Task: estimate the LAK on r2SCAN geometries result for an O atom (bonded to 2 Ga and 1 Zn; 2.80 Å from the defect) at an O vacancy holding two H (charge 0; as two H on metals; the missing O was bonded to 2 Ga and 1 Zn; nearest metals Ga at 1.7 Å, Ga at 2.0 Å, Zn at 2.4 Å, Zn at 3.0 Å and Zn at 3.3 Å) in amorphous Ga-Zn-O with Ga:Zn = 1:1 (remark: such values missed their lab check; a learned potential made the glass).
Answer: NQCC C_Q for ¹⁷O 4.91 MHz

Task: estimate the RPBE on rescaled r2SCAN geometries result for brittle cleavage along a (10-10) sheet of Cr solutes occupying Ta lattice sites in N1 Ta1 [P-6m2] (WC-type lattice, Cr density 2.95 nm⁻² or 1 in 4 primitive plane cells, charge-neutral cell, cut between atomic layers 1.70 Å apart, exposing N on one side and Ta on the other) (remark: not checked against measurements; may be of another magnetic state; the clean faces are a reconstruction, which may need heat to form).
Answer: relaxed ΔW_sep per Cr atom (bulk-to-surface E_seg, negative if embrittling) -0.17 eV, relative change in relaxed work of separation with respect to the pure crystal -2.7 % and relaxed W_sep (total for the two surfaces) 2.84 J m⁻²